DFT results

* RaAg2SnS4 [P3121]: DD-r2SCANH with spin-orbit coupling theoretical band gap Eg 2.33 eV
* TiTaS4 [Cc]: r²SCAN enthalpy of formation -1.32 eV/atom